Q: What does RPBE give for the (110) surface plane of manganese distannide (MnSn2) (I4/mcm, #140) (slab: large)?
A: The E_ads of SH (RPBE) is -0.73 eV, the E_ads of NH3 (RPBE) is -0.18 eV and the RPBE adsorption energy difference (SH minus NH3) is -0.55 eV.